Crystal, Symmetry, Functional, Elastic constant (C11) [GPa], Elastic constant (C12) [GPa], Elastic constant (C13) [GPa], Elastic constant (C33) [GPa], Elastic constant (C44) [GPa], Elastic constant (C14) [GPa]
O12 P3 Ta1 Zr1, R3c, DFT (r2SCAN), 216, 110, 85.5, 76.9, 57.3, -15.5